Simulation summary

AlGaGeO5 (Cmc21)
functional: DFT-LDA
remark: doubtful: it includes the strain energy of another functional's geometry
enthalpy of mixing ΔH_mix from the Cmcm end members Ga2GeO5 and Al2GeO5: 4.62 meV per atom